Simulation summary

| Crystal | Symmetry | System | Functional | Result |
|---|---|---|---|---|
| MgPt6Pd | Fm-3m | neutral Pd vacancy, 32-atom cell | r2SCAN+SOC | density of states within about 0.4 eV of the Fermi level 0.920 states/eV per atom |
| BaNi4Ga6 | P-6m2 | neutral Ni vacancy (8-fold site), 33-atom cell, from the pure elements | DFT-PBEsol | defect formation energy 1.14 eV |